Within GGA-PBEsol, MgPdGa (I4mm) (remark: without LO-TO splitting) is found to have a highest optical phonon frequency at Γ of 297 cm-1.
Within r²SCAN+rVV10, Pb3Sn2S5(100) surface (C2/m) (film thickness 10.6 Å) is found to have an ionisation energy of 5.1 eV.